Simulation summary

optB88-vdW//r2SCAN+rVV10 gives the reaction O-H* + InMe3 → O-InMe2* + CH4 (InMe3 = trimethylindium) at a full inhibitor layer of (dimethylamino)trimethylsilane (bound by SiMe3(NMe2) + H* → SiC3H9* + C2H7N; 2.5 per nm²), less one molecule per cell, on a-HfO2 with an OH site density of 6.7 sites/nm² (in-plane cell area 1.19 nm²) (remark: not checked against measurements; one patch of a glass that a learned potential made) a transition-state energy relative to the separated reactants of -0.39 eV, an activation energy from the adsorbed state of 0.83 eV, an E_TS(inhibited) − E_TS(uninhibited), each at its best site of 0.35 eV, a ΔE, separated reactants → adsorbed products of -1.20 eV and a reaction energy from the separated reactants to the separated products of -2.02 eV.
optB88-vdW//r2SCAN+rVV10 predicts that the reaction SiH(NMe2)3 → Si(NMe2)3* + H* (SiH(NMe2)3 = tris(dimethylamino)silane) at a full inhibitor layer of aniline (bound by aniline → C6H6N* + ½ H2; 2.7 per nm²), less one molecule per cell, on bare W(110) (1.48 nm² cell) (remark: not checked against measurements) has a transition-state energy relative to the separated reactants of -0.49 eV, an activation energy from the adsorbed state of 0.69 eV and a ΔE, separated reactants → adsorbed products of -0.87 eV.
rev-vdW-DF2//r2SCAN+rVV10 gives the reaction HfCp(OMe)3 → Hf(C5H5)(OMe)2* + OMe* (HfCp(OMe)3 = (cyclopentadienyl)trimethoxohafnium) at a full inhibitor layer of aniline (bound by aniline → C6H6N* + ½ H2; 5.4 per nm²), less one molecule per cell, on bare copper(111) (in-plane cell area 1.48 nm²) (remark: not checked against measurements; a structure isn't fully relaxed; from a constrained structure, not a true saddle) a transition-state energy relative to the separated reactants of 2.24 eV, an activation energy from the adsorbed state of 2.74 eV and an E_TS(inhibited) − E_TS(uninhibited), each at its best site of 2.41 eV.
rev-vdW-DF2//r2SCAN+rVV10 predicts that the reaction MoO2Cl2 → MoO2Cl2* (between the inhibitors) at a full inhibitor layer of p-toluidine (bound by toluidine → C7H8N* + ½ H2; 5.6 per nm²), less one molecule per cell, on clean (100) surface of TiN (in-plane cell area 1.78 nm²) (remark: not checked against measurements; the top may be a constrained point on the way into the layer) has a transition-state energy relative to the separated reactants of 1.10 eV and an activation energy from the adsorbed state of 1.58 eV.
optB88-vdW//r2SCAN+rVV10 gives the reaction Ru(dmbd)(CO)3 → RuC9H10O3* (in which its C bonds to the surface's N; Ru(dmbd)(CO)3 = tricarbonyl(2,3-dimethylbutadiene)ruthenium) on bare cubic-phase TaN(100) with a distortion (in-plane cell area 1.54 nm²) (remark: r2SCAN+rVV10 missed its lab check on barriers; a structure isn't fully relaxed; its electronic state is in doubt; the ideal slab's distortion is peculiar to this cell) a transition-state energy relative to the separated reactants of -1.55 eV.
optB88-vdW//r2SCAN+rVV10 gives the reaction CoCp2 → C10H9Co* + H* (by C-H scission; CoCp2 = bis(cyclopentadienyl)cobalt) at a full inhibitor layer of aniline (bound by aniline → C6H6N* + ½ H2; 1.9 per nm²) on bare ruthenium(0001) (in-plane cell area 1.57 nm²) (remark: not checked against measurements) a transition-state energy relative to the separated reactants of -0.75 eV, an activation energy from the adsorbed state of 0.39 eV, an E_TS(inhibited) − E_TS(uninhibited), each at its best site of 0.54 eV and a ΔE, separated reactants → adsorbed products of -1.54 eV.
HSE06-D3(BJ)//r2SCAN+rVV10 gives the reaction [C6H5O]* + MoCl5 → Cl* + [C6H5O]MoCl4 at a full inhibitor layer of phenol (bound by phenol + OH* → C6H5O* + H2O; 4.1 per nm²) on a-SiO2 with an OH site density of 4.1 sites/nm² (in-plane cell area 1.45 nm²) (remark: not checked against measurements; one patch of a glass that a learned potential made; the slab has a lower form) a transition-state energy relative to the separated reactants of 2.08 eV, an activation energy from the adsorbed state of 2.86 eV, a ΔE, separated reactants → adsorbed products of 0.10 eV and a reaction energy from the separated reactants to the separated products of 0.71 eV.
optB88-vdW//r2SCAN+rVV10 gives the reaction O-H* + MoO2Cl2 → O-MoO2Cl* + HCl at a full inhibitor layer of (dimethylamino)dimethyl(octyl)silane (bound by SiMe2(nOct)(NMe2) + H* → SiC10H23* + C2H7N; 2.7 per nm²) on amorphous Al2O3 with 7.2 OH per nm² (1.11 nm² cell) (remark: not checked against measurements; an unconfirmed saddle; one patch of a glass that a learned potential made; the slab has a lower form) a transition-state energy relative to the separated reactants of 0.75 eV and an activation energy from the adsorbed state of 1.57 eV.